Calculated properties

compound & symmetry & case & method & remark & overall reaction energy per atom removed [eV] \\
\hline
HfF4(100) with a single extra HfF4 formula unit & - & reaction Hf* + 4 F* + 3 H(Me2amd)(g) → HfF(Me2amd)3(g) + 3 HF(g) (Me2amd = N,N'-dimethylacetamidinate) at the added Hf atom (originally bonded to 6 F), 1.52 nm² surface cell & rev-vdW-DF2//r2SCAN+rVV10 & r2SCAN+rVV10 missed its lab check on which materials etch & 2.70 \\
m-ZrO2(-111) fluorinated to 18.0 F per nm² & - & reaction Zr* + 4 F* + Htfac(g) → Zr vacancy + ZrF3(tfac)(g) + HF(g) (tfac = trifluoroacetylacetonate) at a top Zr atom (originally bonded to 6 F; already out on the surface, 6.4 Å from its lattice site), restructured surface, 1.33 nm² supercell & HSE06-D3(BJ)//r2SCAN+rVV10 & r2SCAN+rVV10 missed its lab check on which materials etch; the surface has many rebuilt forms, and lower ones may exist; the surface is metastable, as it has a lower form & 2.33 \\
amorphous ZrF4 & - & reaction Zr* + 4 F* + 2 pyridine(g) → Zr vacancy + ZrF4(py)2(g) (py = pyridine) at a top Zr atom (originally bonded to 6 F), 1.39 nm² cell & HSE06-D3(BJ)//r2SCAN+rVV10 & not checked against measurements; one site of one small amorphous model & 0.71 \\
five-coordinate site of GaF3(01-12) & - & reaction Ga* + 3 F* + N2H4(g) → Ga vacancy + GaF3(N2H4)(g) at a top Ga atom (originally bonded to 5 F), 2.01 nm² surface cell & rev-vdW-DF2//r2SCAN+rVV10 & not checked against measurements & 2.14 \\
bulk SrF2 crystal & Fm-3m & etch reaction SrF2(s) + 2 Hdmae(g) → Sr(dmae)2(g) + 2 HF(g) (dmae = 2-dimethylaminoethoxide) & r2SCAN+rVV10 & - & 5.24 \\